Computed values

Calculations on C9H9N3O6 (space group P-1) with r2SCAN+rVV10 shifted to the HSE06 gap yield a photon energy at which the direct absorption coefficient reaches 1 μm⁻¹ of 3.44 eV, a calculated absorption edge offset above Eg of 0.02 eV, a photon energy at which the direct absorption coefficient reaches 10 μm⁻¹ of 3.47 eV, a coefficient of direct absorption for 589 nm light of 0.00 per μm and a limiting efficiency of a 0.5-micrometre-thick solar cell based on the direct absorption spectrum of 1.5 %.

Calculations on Sr3Gd4O9 (space group No. 146) with r2SCAN shifted to the HSE06 gap yield a photon energy at which the direct absorption coefficient reaches 1 μm⁻¹ of 4.91 eV, a calculated absorption edge offset above Eg of 0.16 eV, a photon energy at which the direct absorption coefficient reaches 10 μm⁻¹ of 5.79 eV, a coefficient of direct absorption for 589 nm light of 0.00 per μm and a limiting efficiency of a 0.5-micrometre-thick solar cell based on the direct absorption spectrum of 0.0 %.

Calculations on LiInPaBr6 (space group No. 163) with r2SCAN+rVV10 shifted to the HSE06 gap yield a photon energy at which the direct absorption coefficient reaches 1 μm⁻¹ of 4.24 eV, a calculated absorption edge offset above Eg of 1.17 eV, a photon energy at which the direct absorption coefficient reaches 10 μm⁻¹ of 4.46 eV, a coefficient of direct absorption for 589 nm light of 0.00 per μm and a limiting efficiency of a 0.5-micrometre-thick solar cell based on the direct absorption spectrum of 0.5 %.

Calculations on ScInCrF6 (space group C2) with r2SCAN+U shifted to the HSE06 gap yield a photon energy at which the direct absorption coefficient reaches 1 μm⁻¹ of 4.23 eV, a calculated absorption edge offset above Eg of 0.12 eV, a photon energy at which the direct absorption coefficient reaches 10 μm⁻¹ of 5.89 eV, a coefficient of direct absorption for 589 nm light of 0.00 per μm and a limiting efficiency of a 0.5-micrometre-thick solar cell based on the direct absorption spectrum of 0.0 %.

Calculations on VAsO2Br (space group P21/m) with r2SCAN+U shifted to the HSE06 gap yield a photon energy at which the direct absorption coefficient reaches 1 μm⁻¹ of 3.92 eV, a calculated absorption edge offset above Eg of 0.28 eV, a photon energy at which the direct absorption coefficient reaches 10 μm⁻¹ of 5.25 eV, a coefficient of direct absorption for 589 nm light of 0.00 per μm and a limiting efficiency of a 0.5-micrometre-thick solar cell based on the direct absorption spectrum of 0.2 %.

Calculations on Li2CoW2O8 (space group No. 2) with r2SCAN+U shifted to the HSE06 gap yield a photon energy at which the direct absorption coefficient reaches 1 μm⁻¹ of 4.25 eV, a calculated absorption edge offset above Eg of 0.21 eV, a photon energy at which the direct absorption coefficient reaches 10 μm⁻¹ of 4.55 eV, a coefficient of direct absorption for 589 nm light of 0.00 per μm and a limiting efficiency of a 0.5-micrometre-thick solar cell based on the direct absorption spectrum of 0.0 %.

With r2SCAN+U shifted to the HSE06 gap, we obtain for ZnNi2WO6 (space group No. 146) a photon energy at which the direct absorption coefficient reaches 1 μm⁻¹ of 3.81 eV, a calculated absorption edge offset above Eg of 0.08 eV, a photon energy at which the direct absorption coefficient reaches 10 μm⁻¹ of 4.03 eV, a coefficient of direct absorption for 589 nm light of 0.00 per μm and a limiting efficiency of a 0.5-micrometre-thick solar cell based on the direct absorption spectrum of 0.2 %.

With r2SCAN shifted to the HSE06 gap, we obtain for VSbO5 (space group No. 15) a photon energy at which the direct absorption coefficient reaches 1 μm⁻¹ of 4.14 eV, a calculated absorption edge offset above Eg of 0.66 eV, a photon energy at which the direct absorption coefficient reaches 10 μm⁻¹ of 4.56 eV, a coefficient of direct absorption for 589 nm light of 0.00 per μm and a limiting efficiency of a 0.5-micrometre-thick solar cell based on the direct absorption spectrum of 0.1 %.

With r2SCAN shifted to the HSE06 gap, we obtain for RbY3F10 (space group No. 186) a photon energy at which the direct absorption coefficient reaches 1 μm⁻¹ of 9.72 eV, a calculated absorption edge offset above Eg of 0.23 eV, a photon energy at which the direct absorption coefficient reaches 10 μm⁻¹ of 10.09 eV, a coefficient of direct absorption for 589 nm light of 0.00 per μm and a limiting efficiency of a 0.5-micrometre-thick solar cell based on the direct absorption spectrum of 0.0 %.

Calculations on FrAgF6 (space group No. 166) with r2SCAN shifted to the HSE06 gap yield a photon energy at which the direct absorption coefficient reaches 1 μm⁻¹ of 3.83 eV, a calculated absorption edge offset above Eg of 0.31 eV, a photon energy at which the direct absorption coefficient reaches 10 μm⁻¹ of 3.99 eV, a coefficient of direct absorption for 589 nm light of 0.00 per μm and a limiting efficiency of a 0.5-micrometre-thick solar cell based on the direct absorption spectrum of 0.2 %.

Calculations on CaZrSiO5 (space group No. 15) with r2SCAN shifted to the HSE06 gap yield a photon energy at which the direct absorption coefficient reaches 1 μm⁻¹ of 6.48 eV, a calculated absorption edge offset above Eg of 0.22 eV, a photon energy at which the direct absorption coefficient reaches 10 μm⁻¹ of 6.81 eV, a coefficient of direct absorption for 589 nm light of 0.00 per μm and a limiting efficiency of a 0.5-micrometre-thick solar cell based on the direct absorption spectrum of 0.0 %.

Calculations on Na2CdGeF8 (space group No. 65) with r2SCAN shifted to the HSE06 gap yield a photon energy at which the direct absorption coefficient reaches 1 μm⁻¹ of 7.12 eV, a calculated absorption edge offset above Eg of 0.80 eV, a photon energy at which the direct absorption coefficient reaches 10 μm⁻¹ of 7.86 eV, a coefficient of direct absorption for 589 nm light of 0.00 per μm and a limiting efficiency of a 0.5-micrometre-thick solar cell based on the direct absorption spectrum of 0.0 %.